Calculated properties

Q: What does transition-state theory on ωB97M-V//r2SCAN+rVV10 give for the reaction O-H* + HfCp2Cl2 → O-Hf(C5H5)2Cl* + HCl (HfCp2Cl2 = dichlorobis(cyclopentadienyl)hafnium) at a full inhibitor layer of (dimethylamino)trimethylsilane (bound by SiMe3(NMe2) + H* → SiC3H9* + C2H7N; 2.8 per nm²), less one molecule per cell, on a-SiO$_2$ (4.1 OH/nm²) (in-plane cell area 1.45 nm², pressure of the gas 10 Pa) (remark: not checked against measurements; one patch of a glass that a learned potential made; the slab has a lower form; with estimated vibrations)?
A: The Arrhenius activation energy of the reaction from the adsorbed state at 250 °C is 1.43 eV, the log10[k(250 °C)/s⁻¹] for the adsorbed precursor state reacting is -2.1, the log10 of the reverse rate constant in s⁻¹ at 250 °C is 11.6, the E$_a$ for desorption of the gaseous product (Arrhenius, 250 °C) is 0.32 eV, the log10 of the rate coefficient for desorption of the gaseous product in s⁻¹ at 250 °C is 12.5 and the log10 of the reaction probability at 250 °C is -11.3.